NbIr3 [Pm-3m], Ti substituting for Ir, 1 in 24
functional: r²SCAN
density of states within about 0.4 eV of the Fermi level: 0.433 states/eV per atom

V-Au compound V2Au [C2/m], (001) surface, 11.8 Å film
functional: GGA-PBEsol
density of states within about 0.2 eV of the Fermi level: 1.109 states/eV per atom